Computed values

Within LDA, the InLaSr (10-10) surface [P6_3/mmc, No. 194] (d_slab = 9.7 Å) (remark: doubtful: it includes the strain energy of another functional's geometry) is found to have a surface energy of 1.09 J/m². Within PBEsol, the Fe7V6 (10-11) surface [R-3m, No. 166] (d_slab = 3.9 Å) (remark: doubtful) is found to have a surface energy of 3.30 J/m². Within r2SCAN, the CsC2N5 (001) surface [C2/c, No. 15] (d_slab = 6.0 Å) is found to have a surface energy of 0.08 J/m². the C14 Cr2Ti (10-10) surface (d_slab = 4.2 Å) was studied in r2SCAN, where its surface energy equals 3.07 J/m². Within PBEsol, the antifluorite Mg2Ge (111) surface [Fm-3m, No. 225] (d_slab = 14.7 Å) is found to have a surface energy of 0.65 J/m². Within PBEsol+SOC, the Rh4Cr3Mo (100) surface [I4/mmm, No. 139] (d_slab = 3.7 Å) (remark: not the ground state; doubtful) is found to have a surface energy of 3.02 J/m². the Sn4Rh (110) surface [Ccce, No. 68] (d_slab = 11.1 Å) was studied in MS-PBEl (remark: doubtful: it includes the strain energy of another functional's geometry), where its surface energy equals 0.74 J/m². the AlCdSbS (11-20) surface [R3m, No. 160] (d_slab = 6.4 Å) was studied in PBEsol, where its surface energy equals 0.49 J/m². Within SevenNet-l3i5 (machine-learned potential), the AlV4C2P (11-20) surface [P-6m2, No. 187] (d_slab = 7.4 Å) is found to have a surface energy of 2.54 J/m². the Zr3Ca2O8 (100) surface [C2/m, No. 12] (d_slab = 15.7 Å) was studied in PBEsol, where its surface energy equals 0.75 J/m². Within MACE-MPA-0 (machine-learned potential), the Ta2Se3 (110) surface [P2_1/m, No. 11] (d_slab = 11.9 Å) is found to have a surface energy of 0.99 J/m². Within PBEsol, the CuAg2Co2 (001) surface [C2/m, No. 12] (d_slab = 5.5 Å) is found to have a surface energy of 1.52 J/m². the orthorhombic CaGeO3 perovskite (100) surface (d_slab = 10.6 Å) was studied in r²SCAN+rVV10, where its surface energy equals 1.57 J/m². Within PBEsol, the Mn2YbGe2 (100) surface [I4/mmm, No. 139] (d_slab = 3.9 Å) is found to have a surface energy of 1.75 J/m². the V2NbC (010) surface [Cmcm, No. 63] (d_slab = 8.8 Å) was studied in optB88-vdW (remark: doubtful: it includes the strain energy of another functional's geometry), where its surface energy equals 2.96 J/m². Within HSEsol, the (100) surface of In4S3Se3 [C2] (14.7 Å film) (remark: doubtful: it includes the strain energy of another functional's geometry) is found to have a surface energy of 0.39 J/m². The (110) surface of Hf2RuRh [P4/mmm] (6.8 Å film) was studied in PBEsol, where its surface energy equals 2.06 J/m². the Ni8Co3 (100) surface [C2/m, No. 12] (d_slab = 3.8 Å) was studied in PBEsol, where its surface energy equals 2.82 J/m². the Al3CrLa2 (10-10) surface [P6_3/mmc, No. 194] (d_slab = 4.9 Å) was studied in PBEsol, where its surface energy equals 1.08 J/m². Within r²SCAN+rVV10, the (010) surface of Ti3MoCo2Si3 [Amm2] (21.5 Å film) is found to have a surface energy of 3.01 J/m². Within r²SCAN+SOC, the RhScAs (10-10) surface [P-62m, No. 189] (d_slab = 17.0 Å) (remark: doubtful: it includes the strain energy of another functional's geometry) is found to have a surface energy of 1.65 J/m². the FeBaN3 (010) surface [C2/m, No. 12] (d_slab = 8.9 Å) was studied in HSE06 (remark: doubtful: it includes the strain energy of another functional's geometry), where its surface energy equals 0.39 J/m². Within LDA, the (010) surface of Ca2N2S [C2/c] (5.8 Å film) (remark: doubtful: it includes the strain energy of another functional's geometry) is found to have a surface energy of 0.88 J/m². the W6V5Ti (001) surface [Immm, No. 71] (d_slab = 13.0 Å) was studied in PBEsol, where its surface energy equals 3.16 J/m². The (10-10) surface of Ti6Bi2P [P-62m] (18.8 Å film) was studied in HSEsol+SOC (remark: doubtful: it includes the strain energy of another functional's geometry), where its surface energy equals 1.34 J/m². Within bond-order (force field), the (100) surface of Cd2ZnTe3 [C2] (13.5 Å film) is found to have a surface energy of 0.63 J/m². Within r2SCAN, the Al4PtRh3 (110) surface [P4/mmm, No. 123] (d_slab = 10.4 Å) is found to have a surface energy of 1.83 J/m². The (10-10) surface of Zr2Fe3Si [P63/mmc] (12.8 Å film) was studied in HSE06 (remark: doubtful: it includes the strain energy of another functional's geometry), where its surface energy equals 2.08 J/m². the Hf2CSn (11-20) surface [R3m, No. 160] (d_slab = 9.9 Å) was studied in HSE06 (remark: doubtful: it includes the strain energy of another functional's geometry), where its surface energy equals 2.20 J/m². the TaHfGe (001) surface [P4/nmm, No. 129] (d_slab = 14.8 Å) was studied in PET-OMat-S (machine-learned potential), where its surface energy equals 1.65 J/m². Within PBEsol, the Hf4C2SbAs (11-20) surface [P-6m2, No. 187] (d_slab = 8.4 Å) is found to have a surface energy of 2.13 J/m². Within r2SCAN, the (010) surface of PdIn2 [Fddd] (12.3 Å film) is found to have a surface energy of 0.80 J/m².